Computed values

the aqueous cleavage of the Ge-O bond of GeH2(GeH3)-OH (a cluster model of germanium) by acid hydrolysis with H3O⁺ (3 further explicit waters, etchant at 1 mol/L, associative path) was studied in LC-ωPBE-D3(BJ)/SMD//B3LYP-D4 (remark: this method missed its lab check; the change with temperature is unreliable; rough, as its top isn't a saddle), where its log10 of the pseudo-first-order Eyring rate constant per bond in s⁻¹ at 80 °C and 1 mol/L etchant equals 7.1 and its log10 of the pseudo-first-order Eyring rate constant per bond in s⁻¹ at 160 °C and 1 mol/L etchant equals 6.6.
Within r2SCAN-D4/SMD//B3LYP-D4, the aqueous cleavage of the In-O bond of [In(OH)3-OSi(OH)3]⁻ (a cluster model of a silicate of In) by H2O2 (keeping its O-O bond) (3 further explicit waters, etchant at 1 mol/L, a path on which the metal first binds the new group) (remark: this method missed its lab check; the change with temperature is unreliable; the metal has fewer neighbors than in many solids, so may react far more easily than its film; the metal may hold too few waters; ωB97M-V's barriers on metals are below measured ones; forms with a further bridge, which can be much lower, were left out) is found to have a log10 of the pseudo-first-order Eyring rate constant per bond in s⁻¹ at 80 °C and 1 mol/L etchant of 6.8.
Within r2SCAN-D4/SMD//B3LYP-D4, the aqueous cleavage of the Si-N bond of Si(NH2)2(OH)-NH2 (a cluster model of silicon nitride) by H2PO4⁻ (3 further explicit waters, etchant at 1 mol/L, associative path) (remark: this method missed its lab check; the change with temperature is unreliable; ωB97M-V's Si-N barriers are far below those from measured etch rates) is found to have a log10 of the pseudo-first-order Eyring rate constant per bond in s⁻¹ at 80 °C and 1 mol/L etchant of 8.9 and a log10 of the pseudo-first-order Eyring rate constant per bond in s⁻¹ at 160 °C and 1 mol/L etchant of 7.9.
Within ωB97M-V/C-PCM//B3LYP-D4, F⁻-induced Zr–O bond scission in the ZrO2 model cluster Zr(OH)3-OZr(OH)3 in water (4 further explicit waters, etchant at 1 mol/L, a path on which the metal first binds the new group) (remark: this method missed its lab check; the change with temperature is unreliable; the metal has fewer neighbors than in many solids, so may react far more easily than its film; the metal may hold too few waters; ωB97M-V's barriers on metals are below measured ones; forms with a further bridge, which can be much lower, were left out) is found to have a log10 of the pseudo-first-order Eyring rate constant per bond in s⁻¹ at 80 °C and 1 mol/L etchant of 4.7.
cleavage of the Si–C bond in Si(CH3)(OH)2-CH3, a molecular model of low-k organosilicate glass, by aqueous HF (3 further explicit waters, etchant at 1 mol/L, dissociative path) was studied in DLPNO-CCSD(T)/CBS//B3LYP-D4 plus ωB97M-V/SMD solvation (remark: this method missed its lab check; the change with temperature is unreliable), where its log10 of the pseudo-first-order Eyring rate constant per bond in s⁻¹ at 80 °C and 1 mol/L etchant equals -15.1.
Within r2SCAN-D4/SMD//B3LYP-D4, silicon cluster SiH(SiH3)2-H: Si-H cleavage by aqueous OH⁻ with N(CH3)4⁺ (3 further explicit waters, etchant at 1 mol/L, its parts already together, associative path) (remark: this method missed its lab check; rough, as its top isn't a saddle) is found to have a common logarithm of the transition-state theory (TST) rate per bond per second with 1 molar pre-associated etchant at 25 °C of 0.6.
Within r2SCAN-D4/SMD//B3LYP-D4, Ge-Si bond oxidation in an aqueous medium with ClO⁻ as the oxidant (SiGe represented by a GeH(OH)2-SiH3 cluster) (3 further explicit waters, etchant at 1 mol/L, multistep oxidation) (remark: this method missed its lab check; the change with temperature is unreliable; only the oxidant's O transfer was searched, and its Cl transfer may be much faster; ωB97M-V's barriers for Ge and SiGe are far above those from measured etch rates) is found to have a log10 of the pseudo-first-order Eyring rate constant per bond in s⁻¹ at 80 °C and 1 mol/L etchant of 6.9.
the aqueous cleavage of the Si-Ge bond of SiH(GeH3)2-GeH3 (a cluster model of SiGe) by NH2O⁻ (3 further explicit waters, etchant at 1 mol/L, associative path) was studied in PBE0-D3(BJ)/SMD//B3LYP-D4 (remark: this method missed its lab check; the change with temperature is unreliable; ωB97M-V's barriers for Ge and SiGe are far above those from measured etch rates), where its log10 of the pseudo-first-order Eyring rate constant per bond in s⁻¹ at 80 °C and 1 mol/L etchant equals 0.8.
F⁻-induced Ti–O bond scission in the TiO2 model cluster Ti(OH)3-OTi(OH)3 in water (2 further explicit waters, etchant at 1 mol/L, a path on which the metal first binds the new group) was studied in ωB97M-V/C-PCM//B3LYP-D4 (remark: this method missed its lab check; the change with temperature is unreliable; the metal has fewer neighbors than in many solids, so may react far more easily than its film; the metal may hold too few waters; ωB97M-V's barriers on metals are below measured ones; forms with a further bridge, which can be much lower, were left out), where its log10 of the pseudo-first-order Eyring rate constant per bond in s⁻¹ at 80 °C and 1 mol/L etchant equals 7.4.
the SiF3-CH2OH cluster (modelling a low-k film, as deposited or after a plasma) undergoing Si-C bond cleavage by OH⁻ in water (3 further explicit waters, etchant at 1 mol/L, associative path) was studied in PBE0-D3(BJ)/SMD//B3LYP-D4 (remark: this method missed its lab check; the change with temperature is unreliable), where its log10 of the pseudo-first-order Eyring rate constant per bond in s⁻¹ at 80 °C and 1 mol/L etchant equals -7.4.
Within r2SCAN-D4/SMD//B3LYP-D4, the aqueous cleavage of the Si-Si bond of SiH(OSiH3)(SiH3)-SiH3 (a cluster model of silicon's native oxide) by HF with H3O⁺ (3 further explicit waters, etchant at 1 mol/L, its parts already together, direct path with no adduct) (remark: this method missed its lab check; the change with temperature is unreliable) is found to have a common logarithm of the transition-state theory (TST) rate per bond per second with 1 molar pre-associated etchant at 80 °C of -7.7.
bond-breaking attack by aqueous H2O2, whose O–O bond stays intact, on the Ge–O bond of the Ge-silicate model cluster GeF3–OSi(OH)3 (3 further explicit waters, etchant at 1 mol/L, associative path) was studied in PBE0-D3(BJ)/SMD//B3LYP-D4 (remark: this method missed its lab check; the change with temperature is unreliable; counts from a minimum that may not be reached), where its log10 of the pseudo-first-order Eyring rate constant per bond in s⁻¹ at 80 °C and 1 mol/L etchant equals 6.5.
Within ωB97M-V/C-PCM//B3LYP-D4, Si-Ge bond oxidation in an aqueous medium with HO2⁻ as the oxidant (SiGe represented by a Si(OH)3-Ge(GeH3)3 cluster) (3 further explicit waters, etchant at 1 mol/L, multistep oxidation) (remark: this method missed its lab check; the change with temperature is unreliable; a structure keeps a stray imaginary mode; ωB97M-V's barriers for Ge and SiGe are far above those from measured etch rates) is found to have a log10 of the pseudo-first-order Eyring rate constant per bond in s⁻¹ at 80 °C and 1 mol/L etchant of 7.8.
the reaction of the OH⁻ anion with Si(OH)3–Ge(SiH3)3 (model compound for SiGe) that cleaves the Si–Ge linkage in water (3 further explicit waters, etchant at 1 mol/L, associative path) was studied in PBE0-D3(BJ)/SMD//B3LYP-D4 (remark: this method missed its lab check; the change with temperature is unreliable; ωB97M-V's barriers for Ge and SiGe are far above those from measured etch rates), where its log10 of the pseudo-first-order Eyring rate constant per bond in s⁻¹ at 80 °C and 1 mol/L etchant equals 3.2.
Within ωB97M-V/SMD//B3LYP-D4, OH⁻-mediated Ge–Ge scission of Ge(SiH3)2(OH)-GeH3 (a cluster representing SiGe) in aqueous medium (3 further explicit waters, etchant at 1 mol/L, associative path) (remark: this method missed its lab check; the change with temperature is unreliable; ωB97M-V's barriers for Ge and SiGe are far above those from measured etch rates) is found to have a log10 of the pseudo-first-order Eyring rate constant per bond in s⁻¹ at 80 °C and 1 mol/L etchant of -1.2.
the cleavage of the Si–O bond by HF in water for the SiF3-OSi(OH)3 cluster model of SiO2 (1 further explicit water, etchant at 1 mol/L, associative path) was studied in PBE0-D3(BJ)/SMD//B3LYP-D4 (remark: this method missed its lab check; the change with temperature is unreliable; rough, as its top isn't a saddle), where its log10 of the pseudo-first-order Eyring rate constant per bond in s⁻¹ at 80 °C and 1 mol/L etchant equals 5.8.